N vacancy with added 2 H near the interface of pseudomorphic Al0.25Ga0.75N on GaN(0001), 1.0 Å into the Al0.25Ga0.75N from interface 1, the Ga face, (0001), of GaN against Al0.25Ga0.75N by r2SCAN meta-GGA (remark: one site in one model; not checked against measurements) => passivation reaction energy relative to H₂ molecules, with the Fermi level at GaN midgap (negative if exothermic) 0.35 eV